DFT results

Compound	Space group	Method	Result
AgBCdS3	C222_1	r2SCANh	volume 19 Å³ per atom
BiCl6Cs2Cu	P4/mmm	HSEsol	calculated least direct gap 0.82 eV; density 4.38 g/cm³; energy above competing phases 61 meV/atom